First-principles data

| compound | symmetry | case | theory | remark | isotropic ⁶⁹Ga hyperfine coupling a [MHz] | axial ⁶⁹Ga hyperfine coupling b (A∥ = a + 2b) [MHz] |
|---|---|---|---|---|---|---|
| wurtzite GaN | P63mc | Ca on Ga's site next to interstitial H, charge +1, spin 1/2, about C1 symmetry, nucleus: Ga with 4 N at 1.93 to 1.96 Å, 1.96 Å from the atom with the most spin | r²SCAN on HSE06 geometries | the isotropic part lacks core polarization; in a test radical the isotropic part was over 25% off the all-electron value | -90.0 | 2.60 |